| Compound | Space group | Theory | Calculated band gap E_g [eV] |
|---|---|---|---|
| pyrochlore lead pyrotantalate | Fd3̄m, no. 227 | HSE06 | 2.61 |